Q: What does TPSS give for hexagonal ordered Si0.5Sn0.5 in P63mc, #186 (+1% equibiaxial strain in (0001)) (remark: without LO-TO splitting)?
A: The highest-frequency Γ mode without LO–TO splitting is 336 cm⁻¹.

Q: What does SCAN give for CuGaOTe in P3m1?
A: The DOS within ~0.2 eV of E_F is 0.456 states/eV per atom and the mean Fermi velocity ⟨v_F⟩ is 4.646 10⁵ m/s.

Task: estimate the DFT-PBEsol result for monoclinic ordered Ta0.25Nb0.75Se2 in P2/m, #10.
Answer: formation energy -0.68 eV per atom

Q: What does PET-OMAD-S (machine-learned potential) give for orthorhombic W2MoSe9 in Cmmm, #65?
A: The bulk modulus B is 61 GPa.

Task: estimate the DFT-PBEsol result for tetragonal MnFe6Pt2Co in P4mm, #99.
Answer: magnetic moment per atom 1.77 μB per atom

Task: estimate the mBJ result for monoclinic Sr2HfSnO6 in C2/m, #12 (external pressure of 8 GPa) (remark: doubtful).
Answer: orientationally averaged effective hole mass (harmonic average) 2.401 m_e

Task: estimate the PBE+D4 result for orthorhombic MgAl3 in Cmmm, #65 (+3% equibiaxial strain in (001)).
Answer: cell volume per atom 17.8 Å³/atom

Q: What does DFT (LDA) give for ScGe2SbS5 in P3m1 (+2% biaxial strain in the (0001) plane)?
A: The orientationally averaged effective hole mass (harmonic average) is 0.487 m_e.